First-principles data

orthorhombic Sc$_2$Al$_3$AgSe$_8$ (Imm2)
functional: rev-vdW-DF2
Sc$_5$AgSe$_8$–Al$_5$AgSe$_8$ mixing energy (F-43m endmembers as reference): 12.50 meV per atom